Calculated properties

HSE06 run on AsS3Ta3 in P6_3/m finished: calculated electronic band gap = 0.00 eV
r2SCAN+U+rVV10 run on Mn2O6Rh in P-31m finished: calculated electronic band gap = 0.09 eV
HSE06 run on Br6Fr2LiMo in Fm-3m finished: calculated electronic band gap = 2.98 eV
HSE06 run on ordered Rb1.5K0.5USe3 in C2/m finished: calculated electronic band gap = 2.45 eV
HSE06 run on CuS7SiTb3 in P6_3 (remark: 4f levels left out) finished: calculated electronic band gap = 2.68 eV
HSE06 run on CoCuPd in P4/nmm finished: calculated electronic band gap = 0.00 eV
r2SCAN+rVV10 run on C24H34N2O2Si2 in P-1 finished: calculated electronic band gap = 4.10 eV
r2SCAN run on Al3C3Cr4V2 in C2/c finished: calculated electronic band gap = 0.00 eV